DFT results

## ordered K0.5Na0.5Co2Se2 (C2/m), ε_biax = +0.75% in the (001) plane
DFT (PBE) results
volume: 19 Å³/atom

## AgSn3 (Pm-3m), +4.5% [001]/[110] shear strain
DFT (PBE) results
mean Fermi velocity: 7.921 10⁵ m/s
shear stress: 0.799 GPa